We ran optPBE-vdW on AlBaGa$_{2}$Hg [#119] and found that its volume is 24.8 Å^3/atom.
We ran PBEsol on Mo2CoPt5 [Amm2] and found that its volume is 14.5 Å^3/atom.
When Be$_{2}$STe$_{3}$Zn$_{2}$ [#115] is calculated with HSE06, the calculated min. direct gap is 2.212 eV.
When AsGa$_{5}$N$_{2}$P$_{2}$ [#160] is calculated with r²SCAN, the volume is 17.0 Å^3/atom.
We ran r²SCAN on SnSiO4 [Cmmm] and found that its Debye temperature Θ$_{D}$ from the average sound velocity is 755.6 K.
When MoP$_{4}$TaW$_{2}$ [#187] is calculated with PET-OMat-S (machine-learned potential), the volume is 14.9 Å^3/atom.
When AuBa$_{2}$In$_{3}$ [#8] (8 GPa) is calculated with HSE06, the volume is 26.6 Å^3/atom.
We ran r2SCAN+D3(BJ) on Al4Se3SCl4 [P1] and found that its volume is 25.6 Å^3/atom.
When CdMgSSe [#156] (biaxial ε$_{∥}$ = -1.5%, (0001) plane) is calculated with PBEsol, the strain energy is 3.335 meV/atom and the mean biaxial stress (tension positive) is -1.327 GPa.
We ran TPSSh on LiTiNO [Pmmn] and found that its calculated bandgap is 1.90 eV.
We ran r²SCAN on CaO$_{4}$Sr [#13] and found that its effective mass of electrons is 1.14 m_e.
We ran PBEsol on InSe [#166] and found that its calculated min. direct gap is 0.302 eV. Measurements on InSe (hexagonal layered) find a smallest direct gap of 1.4 eV.